First-principles data

Formula, Space group, System, Functional, "d_min(Ir–Te), q = 0 [Å]", Magnitude of the Ir displacement from its lattice site for defect charge 0 [Å]
BiSbTe3, "P2/m, no. 10", "Ir atom occupying a Bi lattice site, atomically ordered alloy", HSE06, 2.67, 0.31